DFT results

| crystal | space group | functional | remark | result |
|---|---|---|---|---|
| Sc<sub>9</sub>S<sub>2</sub> | Cmc2<sub>1</sub>, No. 36 | r²SCAN | - | states at the Fermi level per eV per atom of its element (Sc 3d) 0.66; states at the Fermi level per eV per atom of its element (S 3p) 0.034 |
| SnCs<sub>2</sub>F<sub>4</sub> | Cmcm, No. 63 | r2SCAN shifted to the HSE06 gap | - | refractive index at 589 nm (along a) 1.60; refractive index at 589 nm (along b) 1.59; refractive index at 589 nm (along c) 2.11 |
| Ga<sub>4</sub>NiMnSc<sub>2</sub> | Amm2, No. 38 | r²SCAN | - | resistivity times mean free path along worst axis 65.8 ×10⁻¹⁶ Ω m² |
| SrRbBr<sub>3</sub> | R-3, No. 148 | r2SCAN+rVV10 | - | mean Bader charge (Rb) 0.85 e; mean Bader charge (Sr) 1.59 e; mean Bader charge (Br) -0.82 e |
| AgAu<sub>2</sub>Ge | P4/mmm, No. 123 | r²SCAN | - | mean Bader charge (Au) -0.34 e; mean Bader charge (Ag) 0.23 e; mean Bader charge (Ge) 0.45 e |
| GaZn<sub>2</sub>Ti<sub>3</sub> | Cmmm, No. 65 | r²SCAN | - | log moment slope with log volume 0.80; hydrostatic bulk modulus 118 GPa |
| Fe<sub>2</sub>MnHf<sub>3</sub> | P4/mmm, No. 123 | r²SCAN | - | nearest neighbours (Hf–Fe) 2.71 Å; nearest neighbours (Hf–Mn) 2.81 Å |
| VZrO<sub>4</sub> | P2/c, No. 13 | r2SCAN+U | - | quadrupole coupling size (V) 6.10 MHz; highest NQR line (V) 1.28 MHz |
| C20H10ClFN2O | P-1 | r2SCAN+rVV10 | - | electron density of states mass 7.4 m_e; effective density of conduction states at 300 K 5.1e+20 per cm³; distance to the next conduction band 0.14 eV; hole mass 9.0 m_e; hole density of states mass 6.1 m_e; effective density of valence states at 300 K 3.8e+20 per cm³ |
| Sn<sub>2</sub>Al<sub>3</sub>CoSc<sub>3</sub> | P-62m, No. 189 | r²SCAN | - | mean Bader basin volume (Sc) 12.1 Å³; mean Bader basin volume (Co) 27.3 Å³; mean Bader basin volume (Al) 12.3 Å³; mean Bader basin volume (Sn) 35.1 Å³ |
| In<sub>3</sub>AuO<sub>6</sub> | P-1, No. 2 | r²SCAN | - | mean Bader charge (Au) 1.17 e; mean Bader charge (In) 1.97 e; mean Bader charge (O) -1.18 e |
| GaTlGeF<sub>6</sub> | C2, No. 5 | r²SCAN | - | formation energy -2.41 eV/atom |
| Ir<sub>4</sub>Sr<sub>2</sub>Ge<sub>3</sub>Sb | P-4m2, No. 115 | r²SCAN | metallic, and in good metals electrons carry most of the heat | bulk over shear modulus 2.77; longitudinal sound speed 4.26 km/s; transverse sound speed 2.10 km/s; mean sound speed 2.36 km/s; Debye temperature 261 K; minimum lattice thermal conductivity 0.65 W/(m K) |
| Pb2AcUS6 | R3 | r2SCAN+rVV10 | - | electron density of states mass 9.6 m_e; effective density of conduction states at 300 K 7.5e+20 per cm³; distance to the next conduction band of its spin 0.02 eV; hole density of states mass 15 m_e; effective density of valence states at 300 K 1.4e+21 per cm³; distance to the next valence band of its spin 0.11 eV |
| Sn<sub>2</sub>Mg<sub>2</sub>AsP<sub>3</sub> | C2, No. 5 | r2SCAN+rVV10 shifted to the HSE06 gap | - | calculated onset above band gap 0.10 eV; onset of direct absorption at 10 per μm 2.68 eV; direct absorption at 589 nm 2.2 per μm; efficiency of an ideal solar cell 0.5 μm thick by direct absorption 21.4 % |
| zinc blende beryllium sulfide | - | r²SCAN | - | mean Bader charge (Be) 1.67 e; mean Bader charge (S) -1.67 e |
| Al<sub>4</sub>PtIrCa<sub>2</sub> | Amm2, No. 38 | r²SCAN | - | formation energy -0.85 eV/atom |
| Ba2OTe | Cmcm | r2SCAN+rVV10 | - | elastic constant (C44) 6.9 GPa; elastic constant (C55) 20.9 GPa; elastic constant (C66) 30.2 GPa |
| AuFeBr<sub>5</sub> | C2/c, No. 15 | r2SCAN+U+rVV10 | - | sizes of spin moments (with spin-orbit coupling, Fe) 3.82 μB |
| La2In2Ga | C2/m | r²SCAN | - | mean interband ε2 from 800 to 2500 nm 30 |
| InCo<sub>4</sub>Ti<sub>3</sub> | P4/mmm, No. 123 | r²SCAN | - | mean interband ε2 from 800 to 2500 nm 20 |
| BaCa2Pt2 | Cmc21 | r²SCAN | - | formation energy -0.82 eV/atom |
| Nb<sub>3</sub>Zr | Cmcm, No. 63 | r²SCAN | - | formation energy 0.08 eV/atom |
| ZnIr<sub>4</sub>Hf<sub>2</sub>Sc | R-3m, No. 166 | r²SCAN | - | mean Bader basin volume (Sc) 9.1 Å³; mean Bader basin volume (Hf) 11.8 Å³; mean Bader basin volume (Ir) 21.5 Å³; mean Bader basin volume (Zn) 11.4 Å³ |